crystal & space group & system & functional & remark & result \\
\hline
monoclinic zirconium(IV) oxide & P2$_1$/c & substitutional silicon impurity at the zirconium site (SiZr), charge +1, spin 1/2, about C1 symmetry, nucleus: Zr with 7 O at 2.03 to 2.29 Å, 2.12 Å from the atom with the most spin & DD-PBE0 on HSE06 geometries & - & ⁹¹Zr quadrupole coupling constant C$_Q$ -20.5 MHz; net unpaired spin inside the atomic Voronoi polyhedron -0.008 electrons \\
interface-adjacent O vacancy in the SiO$_2$/4H-SiC(11$\bar{2}$0) heterostructure & - & interface 1, depth 0.6 Å into a-SiO$_2$, 2 silicon neighbors & HSE & one site in one model; this method missed its lab check & isotropic Si-29 hyperfine coupling constant of the atom with the largest spin density, charge state +1 -163.7 MHz \\
aluminium nitride & P6$_3$mc & periodically ordered alloy containing 1 P_N per 8 N lattice sites, wurtzite phase, neutral Al$_8$N$_7$P cell with P3m1 symmetry, sheared on the (10$\bar{1}$0) plane in the [$\bar{1}$2$\bar{1}$0] direction, all other stresses relaxed to zero & r²SCAN & - & strain energy at 1.4% shear strain 0.8 meV per atom; strain energy at 3.5% shear strain 4.8 meV per atom; strain energy at 7% shear strain 18.8 meV per atom; strain energy at 10.5% shear strain 41.2 meV per atom; strain energy at 14% shear strain 70.6 meV per atom; strain energy at 17.5% shear strain 104.7 meV per atom \\
the gas-phase reaction Al(C2H5)2F → Al(C2H5)2 + F & - & - & CCSD(T)//PBE0-D3(BJ) & not checked against measurements & ΔH_298K of reaction 669.4 kJ/mol \\
CuAu-type In$_{0.5}$Ga$_{0.5}$As & - & substitutional tin impurity at the indium site (SnIn), In and Ga in alternate (001) planes (the real alloy is mostly random), charge +1, atom: In with 4 As at 2.62 to 2.65 Å, 4.2 Å from the defect & HSE06 ΔSCF on r2SCAN geometries & such values missed their lab check, which had only other elements; one k-point can split like atoms by about 0.3 eV & In 3d binding energy shift with respect to the pristine bulk 0.24 eV \\
unimolecular decomposition CoOI⁻ → I⁻ + CoO in vacuum & - & - & ωB97M-V//ωB97X-D3(BJ) & not checked against measurements & dissociation energy (T = 0 K) 2.72 eV \\
AlMe2Cl adsorbed on bare β-Ga2O3(010) & - & molecular adsorption, coverage 0.73 nm⁻² & RPBE-D3//r2SCAN+rVV10 & not checked against measurements; the surface is metastable, as it has a lower form; at best metastable, as a reacted form is lower in r2SCAN+rVV10 & adsorption energy referenced to half a gas-phase [AlMe2Cl]2 molecule -1.71 eV \\
Al$_2$O$_3$ layer on the (0001) surface of Al$_{0.25}$Ga$_{0.75}$N & - & Al atom (bonded to 3 O at 1.77 to 1.81 Å and 1 N at 1.89 Å; 1.0 Å into the amorphous Al2O3 from the interface at the N face (000-1) of Al0.25Ga0.75N) in a stack & PBEsol ΔSCF on HSE06 geometries & atoms' shifts narrowly missed their lab check; one small model of the interface; the glass has partly ordered; the frozen core made Al's shifts 12% off in test molecules; includes this model's interface dipole & Al 2p binding energy shift relative to the average inside the Al$_{0.25}$Ga$_{0.75}$N layer 0.95 eV; aluminum 2p binding energy shift excluding final-state effects, measured from the average line inside the Al$_{0.25}$Ga$_{0.75}$N 0.47 eV; total minus initial-state Al 2p core-level shift (both relative to the mean line inside the Al$_{0.25}$Ga$_{0.75}$N) 0.48 eV \\
(0001)-oriented α-Al$_2$O$_3$ with a hydroxylated surface (15.3 bridging OH sites/nm²) & - & ordered monolayer of the silanetriol C11H26O3Si (O-H* + R-Si(OH)3 → O-Si(OH)2R* + H2O, R = undecyl), coverage 3.41 molecules nm⁻², 2 per surface cell & r2SCAN+rVV10 on rev-vdW-DF2 geometries & this kind of calculation missed its lab check; such changes were mostly too negative; the silanes aren't cross-linked & work function shift ΔΦ on coating (vacuum-level step, excluding band bending) 1.55 eV \\
gallium monoarsenide & F$\bar{4}$3m & constant hydrostatic P = −2 GPa, tension ∥ [111], other σ$_{ij}$ relaxed, σ and ε referenced to the state under P alone & GGA-PBEsol & - & true axial stress σ$_t$ under 15% tensile strain 10.5 GPa; true axial stress σ$_t$ under 16.2% tensile strain 10.3 GPa; true axial stress σ$_t$ under 17.5% tensile strain 9.86 GPa \\
an O vacancy near the interface of amorphous HfO2 on amorphous InGaZnO4 & - & 4.0 Å into the amorphous InGaZnO4 from interface 1, at a site bonded to 3 Ga & TASK & one site in one model; the glass itself may hold the carrier; includes a wider rearrangement of the stack; not converged with the cell's size; a lower structure may be missing; the same calculation in HSE06 missed its lab check & +2/0 trap level above the valence band edge of amorphous InGaZnO$_4$ 2.06 eV \\
the gas-phase dissociative ionization e⁻ + Cu(acac)(PF3) → Cu(acac) + PF3⁺ + 2 e⁻ & - & acac: acetylacetonato & B2GP-PLYP-D3(BJ)//ωB97X-D3(BJ) & not checked against measurements & thermodynamic energy threshold E$_{thr}$ at 0 K 12.84 eV \\
copper & Fm$\bar{3}$m & pair of nitrogen and oxygen interstitials, supercell with 108 lattice sites & r²SCAN & not checked against measurements & binding energy E$_b$ in the most energetically favorable arrangement identified (positive values indicate attraction) 0.079 eV \\
indium gallium zinc oxide & P2/m & substitutional aluminum impurity at the gallium site complexed with fluorine at an interstitial site ($\mathrm{Al_{Ga}}$–$\mathrm{F_{i}}$), Ga and Zn ordered in rows, charge 0, spin 1/2, about C1 symmetry, nucleus: Zn with 5 O at 1.96 to 2.20 Å, 2.2 Å from the atom with the most spin & DD-PBE0 on HSE06 geometries & the isotropic part lacks core polarization & isotropic part of the zinc-67 hyperfine coupling -20.5 MHz; ⁶⁷Zn anisotropic hyperfine constant b (A∥ = a + 2b) 1.14 MHz \\
Ru & P63/mmc & free-standing 0.94 nm thick (10-10) film, 8 atomic layers, both faces Ru-terminated and cut 0.78 Å above the next layer & PBEsol on rescaled r2SCAN geometries & not checked against measurements & per-atom excess energy E$_{exc}$ vs. bulk (0 K) 0.612 eV per atom; excess energy per unit nominal surface area at 0 K 3.43 J/m² \\
cleavage of the In–As bond by aqueous OH⁻ in the In(OH)$_2$(H$_2$O)-AsH$_2$ cluster model of InAs & - & hydrolysis reaction, 3 additional explicit waters, etchant concentration 1 mol/L & r2SCAN-D4/SMD//B3LYP-D4 & this method missed its lab check; the change with temperature is unreliable; the metal has fewer neighbors than in many solids, so may react far more easily than its film; the metal may hold too few waters; ωB97M-V's barriers on metals are below measured ones & log10 of the per-bond transition state theory rate in s⁻¹ at 80 °C in 1 M etchant -3.0 \\